Calculated properties

Within DFT-r2SCAN, KCa2Ni2Os4P6 (space group I4/mmm) is found to have a net moment of 0.00 μB/atom.